Computed values

| compound | system | theory | shortest bond from adsorbate O to surface Ir [Å] |
|---|---|---|---|
| H$_{2}$O on clean Ir(111) | undissociated, 0.98 molecules/nm² | rev-vdW-DF2 | 2.29 |